{"formula": "the reaction Ru(acac)3* → Ru(acac)2* + acac* on Ru(0001) precovered with 5.0 O per nm²", "case": "1.59 nm² cell, acac: acetylacetonate", "xc": "RPBE//rev-vdW-DF2", "remark": "the barrier may be far too high, as the path may not begin at the reactant's lowest pose; DFT didn't follow the whole path; the reactant is unbound in this method, so this means little", "activation barrier from the adsorbed reactant [eV]": 0.87}
{"formula": "hydroxylated h-La2O3(0001) slab carrying 10.0 OH groups per nm²", "case": "band of the symmetric La-O stretch of OH bonded to Hf and two La (mixed with the skeletal bend at Hf bonded to three Cl and three O; one mode per cell) at the reacting site after the step O-H* + HfCl4 → O-HfCl3* + HCl, supercell cross-section 1.2 nm²", "xc": "rev-vdW-DF2", "remark": "one of several forms of this termination; the product may have lower forms", "mean length of the stretching bonds [Å]": 2.531}
{"formula": "H-terminated diamond(100)-(2×1), one H per dimer atom, after adsorption of 2.0 HF per nm²", "case": "removal of one surface atom as CF2(g), 1.01 nm^2 surface supercell", "xc": "HSE06//r²SCAN+rVV10", "remark": "not checked against measurements; a rebuilt layer, which a real surface needn't reach; an upper bound", "removal energy (at the easiest site found, with any ligands taken from the surface) [eV]": 5.82}
{"formula": "individual Os atom on the (0001) surface of Zn", "xc": "GGA-PBEsol", "remark": "the same calculation in r2SCAN+rVV10 missed its lab check on metal adatoms; the adatom is partly embedded, or the surface buckles under it", "adsorption energy from the free atom (negative if bound) [eV]": -5.498}
{"formula": "Al8SbAs7", "sg": "F-43m", "case": "I on As's site, an ordered alloy, on the 4b site with 4 Al neighbours at a mean 2.48 Å", "xc": "DD-RSH-CAM", "remark": "a less sure level; may be too deep; a charge may not be stable", "transition level above valence band (+2/+1) [eV]": 1.35, "transition level below conduction band (+2/+1) [eV]": 0.43, "transition level above valence band (+1/0) [eV]": 1.52, "transition level below conduction band (+1/0) [eV]": 0.26}
{"formula": "encounter complex in the gas-phase protolytic reaction of MoO2(CH3O)Br with CH3OH yielding MoO2(CH3O)2 and HBr", "case": "spin multiplicity 1", "xc": "PBE0-D3(BJ)//ωB97X-D3(BJ)", "remark": "not checked against measurements", "enthalpy at 298 K relative to the separated reactants [kJ/mol]": -41.1}
{"formula": "GaAlAs2:C (P-4m2, [C] = 3.4×10²⁰ cm⁻³, 1.56% of As sites)", "case": "ordered alloy, periodically repeated neutral dopants, lattice constants fixed at the undoped r2SCAN values, no SOC", "xc": "r²SCAN", "remark": "the same calculation in HSE06 missed its lab check", "rise of the absorption edge (undoped host with as many holes in rigid bands) [eV]": 0.169, "optical effective mass (undoped host with as many holes in rigid bands) [m_e]": 0.467, "unscreened plasma energy (undoped host with as many holes in rigid bands) [eV]": 1.00}
{"formula": "amorphous In-Ga-Zn oxide (In:Ga:Zn = 3:1:1)", "case": "O atom (bonded to 1 In and 2 Ga; 3.77 Å from the defect) at interstitial H (charge -1; as a hydroxyl; nearest metals Ga at 2.5 Å, In at 2.6 Å, In at 2.7 Å, Zn at 2.8 Å and In at 2.8 Å)", "xc": "r²SCAN", "remark": "such values missed their lab check; a learned potential made the glass; it may ionize in a larger cell; metals trap two of the electrons, and in HSE06 such forms are almost never as stable as charge +1", "quadrupole coupling C_Q of ¹⁷O [MHz]": 3.96, "field-gradient asymmetry η": 0.77}
{"formula": "CH2CHCH* → CHCHCH* + H* on Al/Cu-terminated η2-CuAl(001) (axes b < c < a)", "xc": "RPBE//rev-vdW-DF2", "remark": "not checked against measurements", "reaction energy (each species adsorbed separately) [eV]": 0.42}
{"formula": "Si2N2O", "sg": "Cmc21", "case": "Al on Si's site next to F on O's site, charge 0, C1 symmetry, atom: the defect's F, with 1 Si and 1 Al as neighbours", "xc": "r²SCAN", "on-site force constant (stiffest axis, with all other atoms held) [eV/Å²]": 23.2, "on-site force constant (middle axis, with all other atoms held) [eV/Å²]": 5.45, "on-site force constant (softest axis, with all other atoms held) [eV/Å²]": 3.36}
{"formula": "single Cl atom on RhAl(110) (Al/Rh termination) with 5.9 preadsorbed AlCl per nm²", "case": "cell cross-section 1.01 nm^2", "xc": "RPBE//rev-vdW-DF2", "remark": "the same calculation in rev-vdW-DF2 missed its lab check on clean surfaces; an adsorbed state may be short-lived", "adsorption energy (negative if bound) [eV]": -2.44, "change in adsorption energy from the clean surface (positive if weaker) [eV]": 0.56}
{"formula": "gaseous SnH3(NHtBu)", "case": "name: (tert-butylamido)trihydridotin", "xc": "G0W0@ωB97X-D3(BJ)//ωB97X-D3(BJ)", "remark": "not checked against measurements", "binding energy of occupied level 2 (counted from the highest, with levels of like energy grouped) [eV]": 11.2, "binding energy of occupied level 3 (counted from the highest, with levels of like energy grouped) [eV]": 11.7, "binding energy of occupied level 4 (counted from the highest, with levels of like energy grouped) [eV]": 12.1, "binding energy of occupied level 5 (counted from the highest, with levels of like energy grouped) [eV]": 12.4, "binding energy of occupied level 6 (counted from the highest, with levels of like energy grouped) [eV]": 13.2, "binding energy of occupied level 7 (counted from the highest, with levels of like energy grouped) [eV]": 13.2}
{"formula": "near-interfacial V_O defect containing 2 added H atoms, a-La2O3 on a-SiO2", "case": "0.5 Å deep in a-La2O3, measured from interface 1", "xc": "HSE06", "remark": "one site in one model; its depth differs with its charge; not checked against measurements", "binding energy (positive if bound) relative to 2 separate atoms of interstitial H 3.5 Å into the amorphous SiO2 (Fermi level at the CBM of amorphous La2O3) [eV]": -0.43}
{"formula": "w-Al0.67Sc0.33N(0001) capacitor (Mo(110) electrodes, shorted, V = 0)", "case": "8 cation planes thick, ordered alloy with zigzag chains of the rarer cation, bcc Mo strained to fit the film, abrupt single-domain model, polarized from bottom to top, with one N vacancy in the outermost layer at the bottom interface, one per 83 Å², neutral cell, planes counted from the interface that the polarization points away from", "xc": "r²SCAN+rVV10", "remark": "not checked against measurements", "mean cation Bader charge in cation plane 7 [e]": 2.22, "mean cation Bader charge in cation plane 8 [e]": 2.03}
{"formula": "reaction [TiO(OH)4]²⁻ + C7H6O3 ⇌ [Ti(C7H4O3)(OH)4]²⁻ + H2O in aqueous solution", "case": "ligand, in any protonation state: salicylate", "xc": "LC-ωPBE-D3(BJ)/SMD//B3LYP-D4 with no outer waters", "remark": "not checked against measurements, and ωB97M-V/SMD's mean absolute error on binding constants is 9.3 log units", "log10 of the equilibrium constant at 25 °C": 12.0}
{"formula": "gaseous SOF2", "case": "name: thionyl fluoride", "xc": "binary-encounter-Bethe (BEB) theory on G0W0 levels//ωB97X-D3(BJ)", "remark": "not checked against measurements", "total electron-impact ionization cross section at 200 eV [Å²]": 5.71, "total electron-impact ionization cross section at 500 eV [Å²]": 3.71, "total electron-impact ionization cross section at 1000 eV [Å²]": 2.34}
{"formula": "amorphous InGaZnO_x (In/Ga/Zn molar ratio 2/1/1)", "case": "O atom (bonded to 2 In and 1 Zn; to 3 In and 1 Zn without the defect; 3.37 Å from the defect) at an O vacancy (charge +2; the missing O was bonded to 1 In and 2 Ga; nearest metals Ga at 1.7 Å, Ga at 2.2 Å, In at 2.3 Å, Zn at 3.1 Å and In at 3.3 Å)", "xc": "r²SCAN", "remark": "such values missed their lab check; a learned potential made the glass; includes a lasting rearrangement of the glass", "quadrupole coupling C_Q of ¹⁷O [MHz]": 3.15, "field-gradient asymmetry η": 0.58}
{"formula": "individual P atom on the (110) surface of Rh", "xc": "transition-state theory on RPBE with PBEsol's prefactor", "remark": "the same calculation in r2SCAN+rVV10 missed its lab check on barriers", "rate per path of hopping in the second easiest direction (25 °C) [s⁻¹]": 2.9e-05, "rate per path of hopping in the second easiest direction (100 °C) [s⁻¹]": 0.074, "rate per path of hopping in the second easiest direction (250 °C) [s⁻¹]": 560, "rate per path of hopping in the second easiest direction (400 °C) [s⁻¹]": 78000}
{"formula": "isolated slab with 8 metal-atom layers built from bulk ferroelectric Pca21 HfO2 in the (011) orientation", "case": "polar axis along c, 3 H2O adsorbed on each surface and 1 H⁺ transferred from the positive to the negative surface per 37 Å² cell", "xc": "r²SCAN+rVV10", "remark": "not checked against measurements; the bare film is only metastable", "energy change from the bare film (per cell, taking up H2O, negative if favorable) [eV]": -10.428}
{"formula": "amorphous phase of GeSe", "case": "reaction Ge-Se + H2O → Ge-OH + H-Se of one molecule with one Ge-Se bond, unreacted host alone, at one 2.52 Å bond selected for a low saddle-point energy, between the attacked Ge (bonded to 3 Se) and the leaving Se (bonded to 2 Ge, bond angle 89°)", "xc": "r²SCAN+rVV10", "remark": "a learned potential made the glass", "Bader charge of the attacked Ge [e]": 0.71, "Bader charge of the leaving Se [e]": -0.58}
{"formula": "gas-phase protolysis MnCp2 + CH3OH → Mn(CH3O)Cp + CpH", "xc": "ωB97M-V//ωB97X-D3(BJ)", "remark": "this method missed its lab check on activation energies; the saddle lies below the separated products; a ground state's spin is unsure", "activation enthalpy at 298 K (from separated reactants, sextet path) [kJ/mol]": 29.8}
{"formula": "hydrogen interstitial defect in a-In-Sn-O, In/Sn = 1/1", "case": "EF at the CBM, referenced to ½H2", "xc": "HSE06", "remark": "a learned potential made the glass; not checked against measurements; some of its traps are shallow in r2SCAN, and may ionise in a larger cell", "standard deviation over sites of the formation energy (charge -1) [eV]": 0.36}
{"formula": "4H-SiC", "case": "pair made of a Ga-on-Si substitution and a B-on-C substitution, most favourable atomic arrangement for each defect charge", "xc": "r²SCAN", "remark": "the pair may not be bound; not checked against measurements", "relaxation volume (charge -2, Fermi level at the valence band top) [Å³]": 9.6, "relaxation volume (charge -2, Fermi level at the conduction band bottom) [Å³]": 8.9, "slope of the formation energy with tensile biaxial strain in the (001) plane (charge -2, Fermi level at the valence band top) [meV/%]": -181, "slope of the formation energy with tensile strain under uniaxial stress along [100] (charge -2, Fermi level at the valence band top, minimum over orientations) [meV/%]": -77, "slope of the formation energy with tensile strain under uniaxial stress along [100] (charge -2, Fermi level at the valence band top, maximum over orientations) [meV/%]": -70}
{"formula": "clean rutile SnO2(110) slab", "case": "ordered monolayer of the phosphonic acid C10H6F17O3P (R-PO(OH)2 → RPO3H* + H*, R = 1H,1H,2H,2H-perfluorodecyl, H* on a surface anion), 3.11 molecules/nm², 2 per cell", "xc": "rev-vdW-DF2", "remark": "sensitive to the slab's thickness; a proton has passed between the heads, so the equation gives their average form", "number of gauche bonds in the tails [per cell]": 1, "mean number of bonds to the surface [per molecule]": 1.5, "mean bond length from the molecule's O to the surface's Sn [Å]": 2.10}